compound; space group; theory; result
Cd₃MnSe₄; I4̄2m, no. 121; r²SCAN; "theoretical density 5.27 g/cm³; ΔE vs. competing phases 6 meV atom⁻¹; cohesion energy 2.87 eV atom⁻¹"
VFeSb; P6₃/mmc, no. 194; GGA-PBEsol; "theoretical density 8.92 g/cm³; DOS at EF 1.24 per eV per atom"
Pr₅Ru₂O₁₂; C2/m, no. 12; r²SCAN; "theoretical density 6.44 g/cm³; ΔE vs. competing phases -34 meV atom⁻¹"
TiTa₄; I4/m, no. 87; r²SCAN; "theoretical density 14.34 g/cm³; cohesion energy 7.26 eV atom⁻¹; DOS at EF 1.45 per eV per atom"
SrCo3O6; P-31m; r²SCAN; "theoretical density 5.02 g/cm³; ΔE vs. competing phases 18 meV atom⁻¹; cohesion energy 5.02 eV atom⁻¹; DOS at EF 0.20 per eV per atom"
BaCdSn; P6₃/mmc, no. 194; r²SCAN; "theoretical density 5.92 g/cm³; cohesion energy 2.79 eV atom⁻¹; DOS at EF 0.067 per eV per atom"
K2PdAs2; Cmcm; r²SCAN; "theoretical density 4.15 g/cm³; ΔE vs. competing phases 189 meV atom⁻¹; DOS at EF 0.65 per eV per atom"
ClOF₃; I4̄, no. 82; r2SCAN+rVV10; "theoretical density 2.47 g/cm³; ΔE vs. competing phases 19 meV atom⁻¹; cohesion energy 1.95 eV atom⁻¹"
NaBaI₃; Cm, no. 8; r²SCAN; "theoretical density 4.03 g/cm³; cohesion energy 3.15 eV atom⁻¹"
CaHgBi; P6₃mc, no. 186; r²SCAN; "theoretical density 8.13 g/cm³; ΔE vs. competing phases 86 meV atom⁻¹; DOS at EF 0.27 per eV per atom"
MgHfO₃; R3̄, no. 148; r2SCAN+rVV10; "theoretical density 7.33 g/cm³; ΔE vs. competing phases 65 meV atom⁻¹; cohesion energy 6.87 eV atom⁻¹"
Ni₇O₈; C2/m, no. 12; r2SCAN+U; "theoretical density 6.32 g/cm³; ΔE vs. competing phases 59 meV atom⁻¹; DOS at EF 0.27 per eV per atom"